- NTa2 (space group P-31m), solute In atoms, rich limits from the elemental reference phases or the onset of spontaneous vacancy formation, neglecting secondary compound phases: PBEsol on r²SCAN geometries (remark: the same calculation in r2SCAN missed its lab check) Q (V_Ta mechanism, equilibrium, Ta-rich, from the most stable site) 6.30 eV, N-rich equilibrium activation enthalpy of diffusion via V_Ta, with its most stable site as the zero of energy 4.72 eV
- NTa (space group P-62m), solute Y atoms, rich limits from the elemental reference phases or the onset of spontaneous vacancy formation, neglecting secondary compound phases: optB86b-vdW on r²SCAN geometries (remark: the same calculation in r2SCAN missed its lab check; may not be converged with the cell's size; this route is in doubt) Q (V_Ta mechanism, equilibrium, Ta-rich, from the most stable site) 6.68 eV, N-rich equilibrium activation enthalpy of diffusion via V_Ta, with its most stable site as the zero of energy 3.99 eV
- Si2Ta (space group P6222), solute Os atoms, rich limits from the elemental reference phases or the onset of spontaneous vacancy formation, neglecting secondary compound phases: DFT (r2SCAN) (remark: this method missed its lab check; this route is in doubt) Q (V_Ta mechanism, equilibrium, Ta-rich, from the most stable site) 9.01 eV, Si-rich equilibrium activation enthalpy of diffusion via V_Ta, with its most stable site as the zero of energy 7.63 eV